DFT results

BaSrAu$_2$Si$_4$P$_6$ (space group Pm, no. 6) was studied in HISS, where its calculated band gap equals 1.6 eV.
ZrV2S2Se4 (space group C2) was studied in HSE (remark: doubtful: it includes the strain energy of another functional's geometry), where its enthalpy of formation equals -1.1 eV atom⁻¹.